{"compound": "the reaction CH3N(C)CH2CN(CH3)CH3* → CH3N(C)CH2CN(CH2)CH3* + H* on Ni(111)", "method": "RPBE//rev-vdW-DF2", "activation energy (Ea) relative to the adsorbed reactant state [eV]": 0.95}